- MnNi$_{2}$Al$_{5}$ (I4/mmm): r2SCAN + spin-orbit coupling manganese orbital moment m$_{orb}$ for S ∥ c 0.014 μ_B, orbital moment per Mn atom (M ∥ a) 0.015 μ_B
- Fe6Rh5Ir (Immm): r2SCAN + spin-orbit coupling orbital moment per Ir atom (M ∥ a) 0.141 μ_B, iridium orbital moment m$_{orb}$ for S ∥ c 0.141 μ_B
- Ba4GdSbO8 (Cmmm): r2SCAN + spin-orbit coupling gadolinium orbital moment m$_{orb}$ for S ∥ c 0.018 μ_B, orbital moment per Gd atom (M ∥ a) 0.019 μ_B
- Cu$_{3}$Ni$_{3}$S$_{8}$ (R$\bar{3}$m): r2SCAN + spin-orbit coupling nickel orbital moment m$_{orb}$ for S ∥ c 0.025 μ_B
- V4Rh4Pd5 (I4/m): r2SCAN + spin-orbit coupling rhodium orbital moment m$_{orb}$ for S ∥ c 0.025 μ_B, orbital moment per Rh atom (M ∥ a) 0.024 μ_B
- Fe2Si (Pnma): r2SCAN + spin-orbit coupling orbital moment μ$_{L}$ of Si for b-axis magnetisation -0.002 μ_B, silicon orbital moment m$_{orb}$ for S ∥ c -0.001 μ_B
- ScTiCo$_{2}$ (P4/mmm): r2SCAN + spin-orbit coupling scandium orbital moment m$_{orb}$ for S ∥ c -0.009 μ_B, titanium orbital moment m$_{orb}$ for S ∥ c -0.016 μ_B, orbital moment per Sc atom (M ∥ a) -0.008 μ_B, orbital moment per Ti atom (M ∥ a) -0.017 μ_B
- CaMn4Se8 (R-3m): r2SCAN + spin-orbit coupling calcium orbital moment m$_{orb}$ for S ∥ c 0.001 μ_B, orbital moment per Ca atom (M ∥ a) 0.002 μ_B